{"compound": "Sc10In3Te3", "space_group": "P-62m", "method": "r²SCAN", "modulus of rigidity (G) [GPa]": 47, "Young's modulus E [GPa]": 116}
{"compound": "CeHf7O16", "space_group": "P-1", "method": "r²SCAN", "modulus of rigidity (G) [GPa]": 85, "Young's modulus E [GPa]": 224}